DFT results

Ag2FeC2O6 [R-3] by DFT-r2SCAN => magnetic moment per atom 0.00 μB/atom
Ge$_{4}$SSe$_{3}$ [Pm] by DFT (LDA) => m$_{h}$* (harmonic average over directions) 0.680 mₑ
Ir2N [Fm-3m] by DFT-PBEsol => cell volume per atom 12.5 Å3/atom
rock-salt ClLi, +2% biaxial strain in the (001) plane, other dimensions held by DFT-r2SCAN (remark: doubtful) => m$_{h}$* (harmonic average over directions) 1.197 mₑ
rock-salt CNb [Fm$\bar{3}$m], -4.5% biaxial strain in the (111) plane by MEAM (force field) => strain energy per atom 97.82 meV atom⁻¹, avg. in-plane stress (+ = tension) -30.05 GPa
orthorhombic InLaO$_{3}$ [Pnma], +1.5% uniaxial strain along [010] by MACE-MPA-0 (machine-learned potential) => strain energy per atom 1.225 meV atom⁻¹, σ$_{uniaxial}$ (tensile > 0) 1.779 GPa
Hg$_{7}$S$_{5}$Se$_{2}$ [I$\bar{4}$m2] by PBE+D3 => enthalpy of formation -0.31 eV per atom
O$_{6}$PbSrTiZr [F$\bar{4}$3m] by SCAN (remark: doubtful: it includes the strain energy of another functional's geometry) => enthalpy of formation -3.12 eV per atom